When cubic AlCo$_2$Si (Fm$\bar{3}$m) (biaxially strained by +1.6% in the (110) plane, cell otherwise fixed) is calculated with HISS, the DOS within ~0.2 eV of E$_F$ is 0.193 states/eV per atom, the electron spin polarization in an energy window around E$_F$ is 13.51 %, the maximum atom-resolved spin moment is 1.003 Bohr magnetons, the strain energy per atom is 8.448 meV/atom and the average in-plane stress (tensile positive) is 7.671 GPa.